r2SCAN on r2SCAN+rVV10 geometries run on AlN(0001) with 75% OH and 25% H2O on the top-layer Al sites, Cl atom (bonded to Si; accepting 2 H bonds from O; one of 2 alike) of intact adsorbed SiCl4, coverage 1.00 × 10¹⁴ cm⁻² (remark: the slab has an unscreened polarization field; the surface is metastable, as it has a lower form; partly dissociated, with a bond stretched by over 18%; a bond of the surface opens) finished: Bader charge of Cl (ground state) = -0.70 e, Bader charge of Cl (with the core hole, counting its charge) = 0.02 e, adsorbate's gain of Bader electrons with the core hole (which overstates the charge transfer) = 0.17, range of the initial-state Cl 2p3/2 shifts over the like atoms (highest less lowest) = 0.12 eV
r2SCAN on r2SCAN+rVV10 geometries run on Ge(100)-(2×1), with one SH and one H on each dimer, and every SH on the same side of the row, Cl atom (in ClMoO2; bonded to Mo) of the adsorbed product of the step S-H* + MoO2Cl2 → S-MoO2Cl* + HCl, coverage 0.78 per nm² (remark: the product may have lower forms) finished: Bader charge of Cl (ground state) = -0.54 e
r²SCAN run on zinc-blende ZnS (F-43m), Cl on S's site next to a vacancy of S, charge +1, atom: Cl with 4 Zn at 2.50 to 2.85 Å, part of the defect finished: Bader charge of Cl (ground state) = -0.66 e
r2SCAN on r2SCAN+rVV10 geometries run on bare bixbyite Y2O3(111), Cl atom (in Cl3Hf; bonded to Hf, and to Y of the surface; one of 2 alike) of reacted HfCl4 (split into Cl3Hf (on O and Y) and Cl (on Y)), coverage 0.52 per nm² (remark: other products may be lower) finished: Bader charge of Cl (ground state) = -0.75 e, Bader charge of Cl (with the core hole, counting its charge) = 0.02 e, adsorbate's gain of Bader electrons with the core hole (which overstates the charge transfer) = 0.22, range of the initial-state Cl 2p3/2 shifts over the like atoms (highest less lowest) = 0.16 eV
r2SCAN on r2SCAN+rVV10 geometries run on MgO(100) (clean surface), Cl atom (bonded to Si, and to Mg of the surface; Cl-Si 2.11 Å, Cl-surface Mg 2.75 Å) of intact adsorbed SiHCl3, coverage 0.71 × 10¹⁴ cm⁻² (remark: a bond of the surface opens) finished: Bader charge of Cl (ground state) = -0.77 e, Bader charge of Cl (with the core hole, counting its charge) = -0.02 e, adsorbate's gain of Bader electrons with the core hole (which overstates the charge transfer) = 0.13
r²SCAN run on single Cl atom inserted into amorphous Ta75Si25, in one cell, at the highest saddle of the easiest endless path, with nearby atoms Si 2.34, Ta 2.37, Ta 2.38, Ta 2.40, Ta 2.80 Å away (remark: a learned potential made the glass) finished: Bader charge of Cl = -1.05 e, rough partial volume of Cl = 18.0 Å³, largest displacement of a host atom (one of Si) = 1.41 Å
r2SCAN on r2SCAN+rVV10 geometries run on hydroxylated wurtzite ZnO(0001) (5.6 bridging OH/nm²), Cl atom (bonded to Al, and to Zn of the surface; Cl-Al 2.38 Å, Cl-surface Zn 2.30 Å) of intact adsorbed AlCl3, coverage 0.92 × 10¹⁴ cm⁻² (remark: the slab has an unscreened polarization field; partly dissociated, with a bond stretched by over 18%; at best metastable, as a reacted form is lower; a bond of the surface opens) finished: Bader charge of Cl (ground state) = -0.73 e, Bader charge of Cl (with the core hole, counting its charge) = 0.01 e, adsorbate's gain of Bader electrons with the core hole (which overstates the charge transfer) = 0.21
RPBE run on Fe (iron) (Im-3m), chlorine hopping between interstitial positions, FM, at the highest saddle point for 3D diffusion, Cl coordinated by 6 Fe finished: Bader charge of Cl = -0.81 e, Bader volume of Cl = 12.5 Å³, magnetic moment of Cl = 0.01 μB, change in total magnetic moment from the perfect crystal = -1.1 μB